We ran r²SCAN on BaCaRh$_{4}$ intermetallic (space group F$\bar{4}$3m) and found that its volume is 19.0 Å³ per atom.